1. tetragonal SrCu2O2 (I41/amd, #141), (110) in-plane biaxial strain of +1.5%, no out-of-plane cell relaxation: PET-OMAD-S (machine-learned potential) strain energy 4.092 meV atom⁻¹, mean in-plane stress (negative in compression) 2.960 GPa
2. monoclinic ScRhCoSi2 (C2, #5), uniaxially strained by +0.5% along [100]: PET-OMat-S (machine-learned potential) strain energy 0.282 meV atom⁻¹, uniaxial tensile stress (negative in compression) 1.202 GPa